{"compound": "hexagonal GeSb4Te7", "system": "(0001) biaxial strain, ε = +1.2%", "method": "r²SCAN+rVV10", "volume per atom [Å^3/atom]": 32.1}
{"compound": "TiMnO4", "space_group": "Cmmm", "method": "SevenNet-l3i5 (machine-learned potential)", "remark": "without LO-TO splitting", "highest-frequency Γ mode without LO–TO splitting [cm^-1]": 755}
{"compound": "CuPt-ordered GaInP2", "system": "(10-10) biaxial strain, ε = -1.2%", "method": "PBE", "volume per atom [Å^3/atom]": 23.2}
{"compound": "N2NbV", "space_group": "Pmm2", "system": "(001) biaxial strain, ε = +0.8%", "method": "r2SCAN", "lowest optical-branch frequency at the BZ center (negative for an imaginary mode) [cm^-1]": 260.9}
{"compound": "Ga2NP", "space_group": "P4/mmm", "method": "PET-MAD-S 1.6 (machine-learned potential)", "E_f [eV atom⁻¹]": 0.29}
{"compound": "Hf3N4Zr3", "space_group": "Cm", "system": "under uniaxial strain of +2% in the [001] direction", "method": "PBE", "mean density of states in a window of roughly ±0.2 eV centred on E_F [states/eV per atom]": 0.437}
{"compound": "AlGaP2", "space_group": "R3m", "system": "(0001) biaxial strain, ε = +1.2%", "method": "PBEsol", "remark": "without LO-TO splitting", "highest-frequency Γ mode without LO–TO splitting [cm^-1]": 426}
{"compound": "AlB5N6", "space_group": "Amm2", "method": "r²SCAN+D3(BJ)", "remark": "doubtful: it includes the strain energy of another functional's geometry", "E_f [eV atom⁻¹]": -1.16}